Simulation summary

Cr4CuTe8 in F-43m was studied in PBEsol+DMFT, where its highest long-lived on-site d-electron moment in the paramagnetic (PM) phase equals 3.268 μ_B and its instantaneous d-shell moment (maximum over sites) equals 3.501 μ_B.
MnGaGe in P4/nmm was studied in PBEsol+DMFT, where its highest long-lived on-site d-electron moment in the paramagnetic (PM) phase equals 2.471 μ_B and its instantaneous d-shell moment (maximum over sites) equals 2.943 μ_B.
A neutral vacant O site (Va_O) (site 2 of 6) in angelellite (Fe4As2O11) (34-site supercell) was studied in PBEsol+DMFT (remark: not the ground state), where its highest long-lived on-site d-electron moment in the paramagnetic (PM) phase equals 4.729 μ_B and its instantaneous d-shell moment (maximum over sites) equals 4.754 μ_B.
Within PBEsol+DMFT, the (11-20) facet of Ni2La2AsP in No. 187 (thickness t = 4.1 Å) is found to have a highest long-lived on-site d-electron moment in the paramagnetic (PM) phase of 0.035 μ_B and an instantaneous d-shell moment (maximum over sites) of 0.966 μ_B.
Within PBEsol+DMFT, O-site Cl (Cl_O) (6-fold site) in NbSr6O8 in No. 139 (1 out of 16) is found to have a highest long-lived on-site d-electron moment in the paramagnetic (PM) phase of 1.118 μ_B and an instantaneous d-shell moment (maximum over sites) of 1.671 μ_B.
Within PBEsol+DMFT, RbCrSe2 in P-3m1 is found to have a highest long-lived on-site d-electron moment in the paramagnetic (PM) phase of 3.307 μ_B and an instantaneous d-shell moment (maximum over sites) of 3.494 μ_B.
A thin film exposing the (0001) face of Co9Nb2Ta (thickness ≈ 12 Å, indices referred to the ordered cell, Al substituted for the outermost Co) was studied in PBEsol+DMFT, where its highest long-lived on-site d-electron moment in the paramagnetic (PM) phase equals 0.252 μ_B, its instantaneous d-shell moment (maximum over sites) equals 1.734 μ_B and its quasiparticle mass enhancement factor m*/mb equals 1.388.
Within PBEsol+DMFT, a neutral vacant Cr site (Va_Cr) in Al2Cr in No. 63 (48-site supercell) is found to have a highest long-lived on-site d-electron moment in the paramagnetic (PM) phase of 2.025 μ_B and an instantaneous d-shell moment (maximum over sites) of 2.729 μ_B.
TiSe in No. 67 was studied in PBEsol+DMFT, where its highest long-lived on-site d-electron moment in the paramagnetic (PM) phase equals 0.181 μ_B, its instantaneous d-shell moment (maximum over sites) equals 1.597 μ_B and its quasiparticle mass enhancement factor m*/mb equals 1.228.
Within PBEsol+DMFT, NiCo4Ru5 in No. 83 is found to have a highest long-lived on-site d-electron moment in the paramagnetic (PM) phase of 0.460 μ_B, an instantaneous d-shell moment (maximum over sites) of 1.572 μ_B and a quasiparticle mass enhancement factor m*/mb of 1.585.
C-site B (B_C) in Au3NiKC6N6 in No. 149 (1 out of 12) was studied in PBEsol+DMFT, where its highest long-lived on-site d-electron moment in the paramagnetic (PM) phase equals 1.780 μ_B and its instantaneous d-shell moment (maximum over sites) equals 1.854 μ_B.
Within PBEsol+DMFT, Ti2FeSi2 in No. 12 is found to have a highest long-lived on-site d-electron moment in the paramagnetic (PM) phase of 0.181 μ_B, an instantaneous d-shell moment (maximum over sites) of 1.670 μ_B and a quasiparticle mass enhancement factor m*/mb of 1.245.